Calculated properties

DFT-r2SCAN gives ordered ZnS0.6Te0.4 [C2] a hole eff. mass (directional harmonic avg.) of 0.376 m0.